First-principles data

Q: What does SevenNet-l3i5 (machine-learned potential) give for a (10$\bar{1}$0) slab of GaPt$_2$Y [#194] (11.3 Å thick layer)?
A: The surface energy is 1.47 J/m².

Task: estimate the PBEsol result for a (0 0 1) slab of AlCo$_6$Fe$_5$ [#71] (17.9 Å thick layer).
Answer: surface energy 2.77 J/m²